## CsSnS3 (cesium tin sulfide) (P-1, #2), (110) surface plane, film 10.8 angstroms in thickness
r2SCAN meta-GGA results
surface energy: 0.18 J/m^2

## TaRhCoZn intermetallic (I-4m2, #119), (100) surface plane, film 4.0 angstroms in thickness
PET-OMat-S (machine-learned potential) results
surface energy: 2.04 J/m^2

## LaCuS2 (lanthanum copper sulfide) (P3m1, #156), (11-20) surface plane, film 6.1 angstroms in thickness
r2SCAN meta-GGA results
surface energy: 0.57 J/m^2

## MoCoNi (P3m1), (11-20) surface, 6.5 Å film
DFT (PBEsol) results
surface energy: 2.53 J/m^2

## ordered CdS0.75Te0.25 (010) (Cm, #8), film 8.5 angstroms in thickness
r2SCAN meta-GGA results
surface energy: 0.31 J/m^2

## ScHf2Zr3N6 (C2/m), (010) surface, 14.4 Å film
r2SCAN meta-GGA results
surface energy: 3.05 J/m^2

## Ca3RhCu intermetallic (Pmmn, #59), (001) surface plane, film 12.9 angstroms in thickness
SOGGA results
remark: doubtful: it includes the strain energy of another functional's geometry
surface energy: 0.67 J/m^2

## LaNiAl4Ge2 (lanthanum nickel aluminum germanide) (R-3m, #166), (10-10) surface plane, film 5.9 angstroms in thickness
HSE06 hybrid DFT results
remark: doubtful: it includes the strain energy of another functional's geometry
surface energy: 1.43 J/m^2

## Ca3Pd4Sn2 intermetallic (C2/m, #12), (010) surface plane, film 6.8 angstroms in thickness
r2SCAN meta-GGA results
surface energy: 1.03 J/m^2

## Au5Ag4Ge (gold silver germanide) (P4/mmm, #123), (101) surface plane, film 5.7 angstroms in thickness
HSE06 hybrid DFT results
remark: doubtful: it includes the strain energy of another functional's geometry
surface energy: 0.75 J/m^2

## Pd3AgCu2 intermetallic (P-3m1, #164), (10-10) surface plane, film 9.4 angstroms in thickness
PET-OMAD-S (machine-learned potential) results
surface energy: 1.66 J/m^2

## AuAg4 intermetallic (R-3m, #166), (10-11) surface plane, film 9.9 angstroms in thickness
HSE12s results
remark: doubtful: it includes the strain energy of another functional's geometry
surface energy: 0.88 J/m^2

## HfPd8Al2 (Immm), (001) surface, 12.2 Å film
r2SCAN meta-GGA results
surface energy: 1.60 J/m^2

## Ni6AuZn5 (P2/m), (001) surface, 18.7 Å film
vdW-DF-cx results
remark: doubtful: it includes the strain energy of another functional's geometry
surface energy: 2.25 J/m^2

## TiCuGeSi (100) (P4/nmm, #129), film 3.6 angstroms in thickness
r2SCAN meta-GGA results
surface energy: 1.48 J/m^2

## Ba2SnTe3 (barium tin telluride) (C2/c, #15), (001) surface plane, film 13.6 angstroms in thickness
HISS results
remark: doubtful: it includes the strain energy of another functional's geometry
surface energy: 0.29 J/m^2

## RhPd8 intermetallic (I4/mmm, #139), (100) surface plane, film 8.2 angstroms in thickness
r2SCAN meta-GGA results
surface energy: 1.85 J/m^2

## CoCrAs2 (cobalt chromium arsenide) (Pmn2_1, #31), (100) surface plane, film 5.2 angstroms in thickness
DFT (PBEsol) results
surface energy: 1.65 J/m^2

## ordered Hf0.5Zr1.5Pd (110) (P4mm, #99), film 9.3 angstroms in thickness
WC results
remark: doubtful: it includes the strain energy of another functional's geometry
surface energy: 1.91 J/m^2

## Y3Sc2AlN6 (yttrium scandium aluminum nitride) (C2/m, #12), (010) surface plane, film 9.8 angstroms in thickness
HISS results
remark: doubtful: it includes the strain energy of another functional's geometry
surface energy: 2.38 J/m^2

## TaWMo4 intermetallic (Cmmm, #65), (100) surface plane, film 6.7 angstroms in thickness
MS-PBEl results
remark: doubtful: it includes the strain energy of another functional's geometry
surface energy: 3.23 J/m^2

## CaZn2GaAl intermetallic (Imm2, #44), (100) surface plane, film 12.2 angstroms in thickness
DFT (PBEsol) results
surface energy: 1.16 J/m^2

## LaAl3O6 (C2/c), (001) surface, 8.2 Å film
HSE06 hybrid DFT results
surface energy: 1.63 J/m^2

## Ti4GaSn (P-6m2), (11-20) surface, 4.6 Å film
rev-vdW-DF2 results
remark: doubtful: it includes the strain energy of another functional's geometry
surface energy: 1.60 J/m^2